First-principles data

Q: What does r²SCAN on HSE06 geometries give for S on P's site next to a vacancy of In in zinc-blende InP (F-43m) (charge 0, spin 1, about Cs symmetry) (remark: the ground state is unsure)?
A: The total spin-up minus spin-down population of the In atoms is 0.07 electrons, the total spin-up minus spin-down population of the P atoms is 1.92 electrons and the total spin-up minus spin-down population of the S atoms is 0.01 electrons.

Q: What does r²SCAN on HSE06 geometries give for a Tc_In center in bixbyite In2O3 (charge state +2, S = 1, In site with 6 O neighbors at 2.19 Å on average, approximate C2 symmetry)?
A: The total spin-up minus spin-down population of the In atoms is 0.06 electrons, the total spin-up minus spin-down population of the O atoms is 0.42 electrons and the total spin-up minus spin-down population of the Tc atoms is 1.52 electrons.